Formula	Symmetry	Case	Functional	Remark	Result	experimental value
SiGe3S4	Cm	-	HSE06+D3(BJ)	-	atomic volume 22.6 Å^3/atom	-
TiF	R-3m	at 6 GPa	PBEsol+DMFT	-	calculated energy gap 0.00 eV	-
Ga<sub>6</sub>PAs<sub>4</sub>Sb	Pmm2	-	MN12-SX	-	calculated energy gap 1.03 eV	-
In3Ga3SSe5	Cm	-	DFT-r2SCAN	-	effective mass of electrons 0.16 m₀	-
chalcopyrite CuGaTe<sub>2</sub>	-	+1.5% [001] uniaxial strain	MACE-MPA-0 (machine-learned potential)	-	lowest zone-centre optic mode frequency (negative when imaginary) 60.96 1/cm	-
MgPt2In	Pmm2	-	BEEF-vdW	-	ΔE<sub>f</sub> -0.63 eV/atom	-
Ca-Pt-Au compound Ca<sub>3</sub>Pt<sub>2</sub>Au	P4/mmm	-	DFT-PBEsol	-	atomic volume 21.1 Å^3/atom	-
Ca<sub>4</sub>Zn<sub>2</sub>SbAsBi<sub>2</sub>	Cm	-	AM05	doubtful: it includes the strain energy of another functional's geometry	ΔE<sub>f</sub> -0.74 eV/atom	-
Hf3SnO8	I-42m	-	PET-OMat-S (machine-learned potential)	-	atomic volume 11.4 Å^3/atom	-
Rb2Li2SeTe	P4mm	-	PET-OMAD-S (machine-learned potential)	-	bulk modulus K 20 GPa	-
GeSi<sub>5</sub>	P2/m	-	DFT-HSE06	-	calculated energy gap 1.12 eV	-
hafnium zirconium platinum selenide HfZrPtSe<sub>6</sub>	P3m1	-	HSE06+D3(BJ)	doubtful: the gap is so narrow that the bands may be crossed or inverted	calculated lowest direct bandgap 1.131 eV	-
rubidium potassium selenide RbKSe	F-43m	-	DFT-PBEsol	-	bulk modulus K 16 GPa	-
Ti-Cu-Ga compound Ti<sub>2</sub>Cu<sub>3</sub>Ga	P4/mmm	constrained to the Ti<sub>2</sub>Ru<sub>3</sub>Ga lattice	r2SCAN+SOC	doubtful	mean density of states in a window of roughly ±0.2 eV centred on E<sub>F</sub> 0.484 states/eV per atom	-
CuTlSe2	I-42d	-	DFT-PBEsol	-	ΔE<sub>f</sub> -0.21 eV/atom	formation enthalpy = -97.2 kJ/mol (298 K, EMF)
Ti2CN	I41/amd	-	HISS	-	mean density of states in a window of roughly ±0.2 eV centred on E<sub>F</sub> 0.222 states/eV per atom	-
NbN2F4	P-1	-	HSE06+D3(BJ)	-	ΔE<sub>f</sub> -2.02 eV/atom	-
Al-La-Sn compound AlLaSn	P6<sub>3</sub>/mmc	-	SevenNet-0 (machine-learned potential)	-	bulk modulus K 56 GPa	-
Sr3CeHg4	Im-3m	-	PET-OMat-S (machine-learned potential)	-	Hill shear modulus 18.65 GPa; Young's modulus E in the Hill approximation 47.16 GPa; maximum phonon frequency at Γ (simulation cell) 115.5 1/cm; ΔH<sub>mix</sub> relative to CeHg (Pm-3m) and SrHg (Pm-3m) 15.16 meV per atom; ν<sub>VRH</sub> 0.264; aggregate compressional wave velocity V<sub>P</sub> 2.698 km/s	-
yttrium rhodium gallium silicide Y<sub>3</sub>RhGa<sub>3</sub>Si<sub>2</sub>	P-62m	-	r2SCAN+SOC	-	ΔE<sub>f</sub> -0.86 eV/atom	-
Mg<sub>2</sub>GeO<sub>4</sub>	Cmc2<sub>1</sub>	-	r2SCAN+D3(BJ)	doubtful: it includes the strain energy of another functional's geometry	ΔE<sub>f</sub> -2.52 eV/atom	-
strontium calcium tin oxide SrCaSn<sub>2</sub>O<sub>6</sub>	Imm2	-	r2SCAN+D3(BJ)	-	atomic volume 12.8 Å^3/atom	-
Y<sub>2</sub>BiSbO<sub>8</sub>	Cmmm	-	DFT-PBEsol	-	bulk modulus K 155 GPa	-
gallium aluminum antimonide Ga<sub>2</sub>AlSb<sub>3</sub>	F222	-	BEEF-vdW	-	mean density of states in a window of roughly ±0.4 eV centred on E<sub>F</sub> 0.427 states/eV per atom	-